Computed values

ReWS3Se (space group P3m1) by LAK (remark: doubtful: it includes the strain energy of another functional's geometry) => formation energy per atom -0.51 eV per atom